First-principles data

Q: What does RPBE on r2SCAN+rVV10 geometries give for Pb adatom on free-standing 1T-phase PtSe2 monolayer with a single Pt monovacancy (remark: not checked against measurements; the atom pulls one of the sheet's from its place; leaving the opening costs more)?
A: The energy barrier for penetration through the sheet from above, measured from the landing site is 1.10 eV and the crossing barrier from the lower face to the upper face, with the landed adatom as initial state is 0.88 eV.